DFT-r2SCAN gives Ce2 Cu1 S4 Tl1 (Cmcm, no. 63) a distance between the nearest copper and sulfur atoms of 2.32 Å, a distance between the nearest cerium and sulfur atoms of 2.78 Å and a distance between the nearest thallium and sulfur atoms of 3.26 Å. DFT-r2SCAN predicts that Pt5 Rh1 Zn6 (P2/m, no. 10) has a distance between the nearest rhodium and zinc atoms of 2.61 Å and a distance between the nearest platinum and zinc atoms of 2.63 Å. DFT-r2SCAN predicts that Ca1 F4 Mg1 (C2/c, no. 15) has a distance between the nearest magnesium and fluorine atoms of 1.93 Å and a distance between the nearest calcium and fluorine atoms of 2.27 Å. DFT-r2SCAN gives Cr4 Ga1 Mo1 (F-43m, no. 216) a shortest Cr–Cr bond length of 2.37 Å, a distance between the nearest chromium and gallium atoms of 2.78 Å and a distance between the nearest molybdenum and chromium atoms of 2.78 Å. r²SCAN+rVV10 gives Hg4Br (C2/m) a shortest Hg–Hg bond length of 2.78 Å and a distance between the nearest mercury and bromine atoms of 3.02 Å. DFT-r2SCAN gives As6 Ca5 Ge2 (Pbam, no. 55) a distance between the nearest germanium and arsenic atoms of 2.43 Å and a distance between the nearest calcium and arsenic atoms of 2.96 Å. DFT-r2SCAN predicts that In2 Mg5 Sn4 (P2/m, no. 10) has a distance between the nearest magnesium and tin atoms of 2.97 Å, a shortest Mg–Mg bond length of 3.02 Å and a distance between the nearest magnesium and indium atoms of 3.12 Å. DFT-r2SCAN gives Cr1 In3 Mg2 S8 (R-3m, no. 166) a distance between the nearest magnesium and sulfur atoms of 2.43 Å, a distance between the nearest chromium and sulfur atoms of 2.47 Å and a distance between the nearest indium and sulfur atoms of 2.59 Å. DFT-r2SCAN gives WPd9Cu2 (P4/mmm) a distance between the nearest palladium and copper atoms of 2.69 Å, a shortest Pd–Pd bond length of 2.71 Å and a distance between the nearest tungsten and palladium atoms of 2.71 Å. DFT-r2SCAN gives KRh(SO4)2 (C2/m) a distance between the nearest sulfur and oxygen atoms of 1.44 Å, a distance between the nearest rhodium and oxygen atoms of 2.02 Å and a distance between the nearest potassium and oxygen atoms of 2.80 Å. DFT-r2SCAN gives Fe1 Ir1 Ni1 Ta1 (Pmmm, no. 47) a distance between the nearest iron and iridium atoms of 2.66 Å and a distance between the nearest tantalum and nickel atoms of 2.66 Å. DFT-r2SCAN predicts that Ga4 Ge1 S4 (Pa-3, no. 205) has a distance between the nearest gallium and sulfur atoms of 2.31 Å and a distance between the nearest gallium and germanium atoms of 2.44 Å. DFT-r2SCAN gives Al6 Ge2 Ni1 (P-62m, no. 189) a distance between the nearest nickel and aluminum atoms of 2.46 Å and a distance between the nearest aluminum and germanium atoms of 2.56 Å. DFT-r2SCAN gives Cu1 Sn2 Zr1 (P4/nmm, no. 129) a distance between the nearest copper and tin atoms of 2.62 Å, a shortest Sn–Sn bond length of 2.94 Å and a distance between the nearest zirconium and tin atoms of 3.03 Å. r²SCAN+rVV10 predicts that C32H16GeI2N8 (P-1, no. 2) has a distance between the nearest carbon and hydrogen atoms of 1.08 Å, a distance between the nearest carbon and nitrogen atoms of 1.32 Å, a shortest C–C bond length of 1.39 Å, a distance between the nearest germanium and nitrogen atoms of 1.96 Å and a distance between the nearest germanium and iodine atoms of 2.70 Å. r²SCAN+U predicts that F6 Ga2 Mn1 (C2/c, no. 15) has a distance between the nearest gallium and fluorine atoms of 1.83 Å and a distance between the nearest manganese and fluorine atoms of 2.10 Å. DFT-r2SCAN predicts that MgRh2Ir (Cmmm) has a distance between the nearest magnesium and rhodium atoms of 2.71 Å and a distance between the nearest rhodium and iridium atoms of 2.71 Å. DFT-r2SCAN gives La1 N3 Pu1 (P-1, no. 2) a distance between the nearest plutonium and nitrogen atoms of 1.92 Å and a distance between the nearest lanthanum and nitrogen atoms of 2.50 Å. r²SCAN+rVV10 gives PaSbTe (P4/nmm) a shortest Sb–Sb bond length of 3.07 Å and a distance between the nearest protactinium and tellurium atoms of 3.22 Å. DFT-r2SCAN gives BiSnF5 (C2/c) a distance between the nearest tin and fluorine atoms of 2.11 Å and a distance between the nearest bismuth and fluorine atoms of 2.24 Å. r²SCAN+rVV10 gives potassium tetraiodopalladate (I4/mmm, no. 139) a distance between the nearest palladium and iodine atoms of 2.64 Å and a distance between the nearest potassium and iodine atoms of 3.60 Å. DFT-r2SCAN predicts that CaNiSiN (P4/nmm) has a distance between the nearest silicon and nitrogen atoms of 1.69 Å, a distance between the nearest nickel and silicon atoms of 2.28 Å and a distance between the nearest calcium and nitrogen atoms of 2.40 Å. DFT-r2SCAN gives Ba1 Ge1 Sn1 Zn2 (I4mm, no. 107) a distance between the nearest zinc and germanium atoms of 2.65 Å, a distance between the nearest tin and germanium atoms of 2.74 Å and a distance between the nearest barium and zinc atoms of 3.50 Å. DFT-r2SCAN gives Ta5 V1 W2 (I4/mmm, no. 139) a distance between the nearest tantalum and tungsten atoms of 2.79 Å, a shortest Ta–Ta bond length of 2.82 Å and a distance between the nearest tantalum and vanadium atoms of 2.82 Å. r²SCAN+U gives SrMg30TiO32 (P4/mmm) a distance between the nearest magnesium and oxygen atoms of 1.96 Å, a distance between the nearest titanium and oxygen atoms of 2.14 Å and a distance between the nearest strontium and oxygen atoms of 2.30 Å. DFT-r2SCAN predicts that Ir4 Sr3 Zn2 (C2/m, no. 12) has a shortest Ir–Ir bond length of 2.50 Å, a distance between the nearest iridium and zinc atoms of 2.58 Å and a distance between the nearest strontium and iridium atoms of 2.90 Å. DFT-r2SCAN gives Cu2 O2 Ra1 (I4_1/amd, no. 141) a distance between the nearest copper and oxygen atoms of 1.82 Å and a distance between the nearest radium and oxygen atoms of 2.73 Å. DFT-r2SCAN gives Al2 Ca1 Y1 Zn2 (P-3m1, no. 164) a distance between the nearest zinc and aluminum atoms of 2.60 Å, a distance between the nearest yttrium and zinc atoms of 3.05 Å and a distance between the nearest calcium and aluminum atoms of 3.31 Å. DFT-r2SCAN gives ZrRhPdGa (F-43m) a distance between the nearest rhodium and gallium atoms of 2.75 Å, a distance between the nearest zirconium and palladium atoms of 2.75 Å and a distance between the nearest zirconium and rhodium atoms of 2.75 Å. DFT-r2SCAN predicts that Ca2Pt2InGa3 (Cm) has a distance between the nearest platinum and gallium atoms of 2.59 Å, a distance between the nearest platinum and indium atoms of 2.74 Å and a distance between the nearest calcium and platinum atoms of 2.88 Å. DFT-r2SCAN predicts that Ba3Ge4 (Cmmm) has a shortest Ge–Ge bond length of 2.55 Å and a distance between the nearest barium and germanium atoms of 3.28 Å. DFT-r2SCAN gives As4 Cs6 O28 U5 (P-1, no. 2) a distance between the nearest arsenic and oxygen atoms of 1.64 Å, a distance between the nearest uranium and oxygen atoms of 1.80 Å and a distance between the nearest cesium and oxygen atoms of 2.98 Å.